Simulation summary

We ran r2SCAN+rVV10 on orthorhombic GdUTe$_4$ (Imm2, No. 44) and found that its cell volume per atom is 30.8 Å³/atom.